Calculated properties

am-InGaZnO4, O atom (bonded to 1 In, 1 Ga and 1 Zn at 1.83 to 2.06 Å), defect-free, melt-quenched sample 6 by r²SCAN (remark: such values missed their lab check; a learned potential made the glass; the sign means little, as η is near 1) -> ¹⁷O NMR quadrupolar coupling parameter C_Q 5.52 MHz, quadrupolar asymmetry 0.91